Calculated properties

Formula & Space group & Theory & G-modulus [GPa] & Tensile modulus [GPa] \\
\hline
Ba2NiZn2P3 & P63/mmc & r2SCAN meta-GGA & 41 & 102 \\